At the r2SCAN+rVV10 level, an ultrathin sheet of ordered GeSb₂Se₁.₅Te₂.₅ (Cm) (layer number N = 1) (remark: doubtful: it includes the strain energy of another functional's geometry) shows a formation enthalpy of -0.1 eV per atom.

According to PBE+D3(BJ), a v_Ga⁰ center (site 1 of 3) in ordered In₀.₂₅Ga₀.₇₅Se (P3m1) (simulation box of 32 atoms) has an avg. 1NN radial relaxation around the defect (+ outward, − inward) of -0.447 Å and a maximum host-atom displacement of 0.809 Å.

According to PBE, an ultrathin sheet of Pd1 S4 Se2 Ta2 (remark: doubtful) has a work function of 5.3 eV.

At the rev-vdW-DF2 level, Hf4Al2CN (P-3m1) shows a DOS within ~0.4 eV of EF of 0.322 states/eV per atom.